compound; space group; system; theory; result
Ni5 Pt7; #25; +2% biaxial strain in the (010) plane; GGA-PBEsol; "lattice constant a 2.749 Å; b-axis lattice constant 7.872 Å; c 7.548 Å; crystallographic density Dx 16.87 g/cm³; mean nearest-neighbor separation 2.571 Å; shortest Ni–neighbor distance in the first coordination shell 2.551 Å"
Hf3 Rh1; #223; -; BLYP; frequency of the lowest Γ-point optical mode (negative values denote imaginary frequencies) 39.65 1/cm
Mn1 Te4 Zn3; #160; spins up-up-down; HSE06 hybrid DFT; maximum site-projected spin moment 4.425 μB
Mo1 Ta2 W4; #166; -1.2% uniaxial strain along [0001]; r2SCAN meta-GGA; average Poisson strain 0.405 %